- Co2Mo2Te2O13 (space group P1): r2SCAN+U+rVV10 largest site-resolved magnetic moment 2.73 μB, saturation magnetization 0.00 T, min(E_non-FM) − E_FM -15 meV per magnetic atom
- intermetallic Re2FePd (space group P-6m2, #187): r2SCAN largest site-resolved magnetic moment 2.62 μB, saturation magnetization 0.00 T, magnitude of the spin polarization at the Fermi level 0.00 %, min(E_non-FM) − E_FM -169 meV per magnetic atom